Q: What does rev-vdW-DF2 give for the reaction Ru(cymene)(chd)* → Ru(chd)* + cymene* on Ru(0001) precovered with 3.8 NH per nm² (1.59 nm² cell, chd: 1,3-cyclohexadiene, cymene: p-cymene) (remark: DFT didn't follow the whole path; the saddle is mainly another motion than the bond's breaking)?
A: The d_TS(Ru-C), breaking bond is 2.24 Å, the magnitude of the imaginary vibrational wavenumber at the saddle point, slab kept rigid is 49 1/cm, the q_Bader(ads) at the TS is -0.52 e and the ZPE correction to the forward barrier is -0.21 eV.